## Sc6AsS3 [P21/m]
r²SCAN results
elongation of the equilibrium shape: 1
flatness of the equilibrium shape: 1.01
share of the equilibrium shape on its main form of face: 20 %
mean surface energy of the equilibrium shape: 1.011 J/m²
formation energy of a 5 nm particle: -1.408 eV per atom
sphericity of the equilibrium shape: 0.92

## Ti3Ni4Al2 [P-3m1, #164]
r²SCAN results
elongation of the equilibrium shape: 1
flatness of the equilibrium shape: 1.03
share of the equilibrium shape on its main form of face: 25.2 %
mean surface energy of the equilibrium shape: 2.13 J/m²
formation energy of a 5 nm particle: -0.334 eV per atom
sphericity of the equilibrium shape: 0.95

## MgSnBi2 [I-42d, #122]
r2SCAN+rVV10 results
remark: with most of the surface rearranged
elongation of the equilibrium shape: 1.1
flatness of the equilibrium shape: 1
share of the equilibrium shape on its main form of face: 37 %
mean surface energy of the equilibrium shape: 0.49 J/m²
formation energy of a 5 nm particle: 0.113 eV per atom
sphericity of the equilibrium shape: 0.96

## La6BiO12 [R-3, #148]
r²SCAN results
elongation of the equilibrium shape: 1.04
flatness of the equilibrium shape: 1
share of the equilibrium shape on its main form of face: 67 %
mean surface energy of the equilibrium shape: 0.701 J/m²
formation energy of a 5 nm particle: -3.026 eV per atom
sphericity of the equilibrium shape: 0.88

## YCo2In [Pmma, #51]
r²SCAN results
elongation of the equilibrium shape: 1.05
flatness of the equilibrium shape: 1.5
share of the equilibrium shape on its main form of face: 37 %
mean surface energy of the equilibrium shape: 1.29 J/m²
formation energy of a 5 nm particle: -0.098 eV per atom
sphericity of the equilibrium shape: 0.90

## ordered HgTe0.25Se0.75 [Pmn2_1, #31]
r2SCAN+rVV10 results
elongation of the equilibrium shape: 1.45
flatness of the equilibrium shape: 1.02
mean surface energy of the equilibrium shape: 0.28 J/m²
formation energy of a 5 nm particle: -0.135 eV per atom
sphericity of the equilibrium shape: 0.93

## Na2Ba6Ni [Fm-3m, #225]
r²SCAN results
elongation of the equilibrium shape: 1
flatness of the equilibrium shape: 1
mean surface energy of the equilibrium shape: 0.263 J/m²
formation energy of a 5 nm particle: 0.115 eV per atom
sphericity of the equilibrium shape: 0.92

## ZrMoN [P4/nmm, #129]
r2SCAN+rVV10 results
elongation of the equilibrium shape: 1
flatness of the equilibrium shape: 1.33
share of the equilibrium shape on its main form of face: 51 %
mean surface energy of the equilibrium shape: 2.199 J/m²
formation energy of a 5 nm particle: -1.059 eV per atom
sphericity of the equilibrium shape: 0.82

## Sr2FeTaO6 [P2_1/c, #14]
r²SCAN results
elongation of the equilibrium shape: 1.02
flatness of the equilibrium shape: 1.01
share of the equilibrium shape on its main form of face: 23 %
mean surface energy of the equilibrium shape: 1.289 J/m²
formation energy of a 5 nm particle: -2.815 eV per atom
sphericity of the equilibrium shape: 0.95

## Ba3AlO [Pm-3m]
r²SCAN results
elongation of the equilibrium shape: 1
flatness of the equilibrium shape: 1
share of the equilibrium shape on its main form of face: 54 %
mean surface energy of the equilibrium shape: 0.464 J/m²
formation energy of a 5 nm particle: -1.085 eV per atom
sphericity of the equilibrium shape: 0.96

## Zr3Te [I-4, #82]
r2SCAN+rVV10 results
elongation of the equilibrium shape: 1
flatness of the equilibrium shape: 1.11
share of the equilibrium shape on its main form of face: 27 %
mean surface energy of the equilibrium shape: 1.58 J/m²
formation energy of a 5 nm particle: -0.323 eV per atom
sphericity of the equilibrium shape: 0.97

## Y5Ir2O12 [C2/m]
r2SCAN+rVV10 results
elongation of the equilibrium shape: 1.138
flatness of the equilibrium shape: 1.18
share of the equilibrium shape on its main form of face: 41 %
mean surface energy of the equilibrium shape: 1.45 J/m²
formation energy of a 5 nm particle: -2.765 eV per atom
sphericity of the equilibrium shape: 0.91

## Zr4BN [Imma, #74]
r²SCAN results
elongation of the equilibrium shape: 1.02
flatness of the equilibrium shape: 1.123
share of the equilibrium shape on its main form of face: 45 %
mean surface energy of the equilibrium shape: 1.86 J/m²
formation energy of a 5 nm particle: -0.634 eV per atom
sphericity of the equilibrium shape: 0.90

## La3Hg [P63/mmc]
r²SCAN results
elongation of the equilibrium shape: 1.05
flatness of the equilibrium shape: 1
mean surface energy of the equilibrium shape: 0.786 J/m²
formation energy of a 5 nm particle: -0.066 eV per atom
sphericity of the equilibrium shape: 0.97

## ordered Ba0.25Sr0.75 [Pm-3m, #221]
r²SCAN results
elongation of the equilibrium shape: 1
flatness of the equilibrium shape: 1
mean surface energy of the equilibrium shape: 0.319 J/m²
formation energy of a 5 nm particle: 0.167 eV per atom

## Ca2Ni3O8 [C2/m, #12]
r2SCAN+U results
elongation of the equilibrium shape: 1.26
flatness of the equilibrium shape: 1.17
share of the equilibrium shape on its main form of face: 46 %
mean surface energy of the equilibrium shape: 1.31 J/m²
formation energy of a 5 nm particle: -1.470 eV per atom
sphericity of the equilibrium shape: 0.902